First-principles data

Cu2Sb-type MnAlGe (P4/nmm), (100) surface, 9.6 Å film
functional: PBEsol
total magnetic moment per atom: 0.75 μB per atom